| Formula | Case | Functional | Remark | Result |
|---|---|---|---|---|
| elementary step Al(N(CH3)2)F* → N(CH3)2* + AlF* over CoAl(110) (Al/Co-terminated) | - | RPBE//rev-vdW-DF2 | this method puts whole depositions too far uphill | energy of reaction with all species adsorbed separately 0.35 eV |
| V_O defect in amorphous In-Ga-Zn oxide, In/Ga/Zn = 1/4/1 | 174-atom sample no. 2 | HISS | a learned potential made the glass; not checked against measurements | long-range E_m from the lowest-energy site in the +2 charge state 1.51 eV |
| bare Mo(110) surface | reaction MoCl5 → MoCl4* + Cl* at a full inhibitor layer of 1,2,4-triazole (bound by triazole → C2H3N3*; 2.6 per nm²), 1.54 nm² cell, gas at 10 Pa | transition-state theory on rev-vdW-DF2//r²SCAN+rVV10 | not checked against measurements; an upper limit; with estimated vibrations | log10 of the reactive uptake coefficient at 400 °C 0.0 |
| zincblende SiGe | interstitial H (H_{i}), an ordered alloy, charge -1, C3v symmetry, local vibrational mode: the 3rd highest of 3, mostly of atoms other than the defect's H, 2-fold degenerate | DFT (r2SCAN) | - | squared amplitude of the normalized mass-weighted eigenvector on a Si atom 1.61 Å from the defect H 0.65; fraction of the mode's kinetic energy on a nearby Ge atom (largest contribution among 3 such atoms) 0.06; fractional contribution of a nearby germanium atom to the kinetic energy of the mode (2nd highest of 3 such contributions) 0.06; fractional contribution of a nearby germanium atom to the kinetic energy of the mode (3rd highest of 3 such contributions) 0.06 |
| monoclinic HfO2 | C on the O site (C_{O}), on the O site with 3 Hf neighbours at a mean 2.08 Å, net spin 0 μB at charge +4 and 1 μB at charge +3, in a metastable form at charge +4 | DD-r²SCAN | it has rearranged away from the named sites; such values missed their lab check | photon energy of vertical emission on electron capture at charge +4, if radiative 2.40 eV; vertical excitation energy from the defect level to the CBM, initial charge state +3 5.25 eV |
| Ce-doped polar orthorhombic Hf0.5Zr0.5O2 (Pca2₁) with Ce on 6.25% of cation sites | (001) film at -2% biaxial strain, one quasi-random Hf15Zr15Ce2O64 cell, uniform polarization reversal with the polar and spacer layers swapping roles | r²SCAN+rVV10 | - | mean anion displacement relative to the cations 0.586 angstrom; effective anion charge averaged over the switching path -2.02 e |
| TS1 for cleavage of the Si–N bond of SiF3–NHSiH3 (silicon nitride cluster model) by aqueous H3PO4 | 3 further explicit waters, etchant at 1 mol/L, associative path; at this point: Si-O forms | ωB97M-V/SMD//B3LYP-D4 | - | bond order (Wiberg) of the Si–N linkage to the departing fragment 0.85; IAO net charge q(Si) of the central atom 2.01 e; IAO atomic charge on the departing N atom -1.20 e; Wiberg bond index of the forming Si–O bond 0.20 |
| free pair of neutral argon and arsenic atoms | lowest electronic state found, relative to the separate atoms | scalar-relativistic Hartree-Fock | not checked against measurements | interatomic potential energy U(r) at r = 1.1 Å 76.84 eV; interatomic potential energy U(r) at r = 1.2 Å 52.02 eV; interatomic potential energy U(r) at r = 1.3 Å 35.34 eV; interatomic potential energy U(r) at r = 1.4 Å 24.26 eV; interatomic potential energy U(r) at r = 1.5 Å 16.94 eV; interatomic potential energy U(r) at r = 1.6 Å 12.11 eV |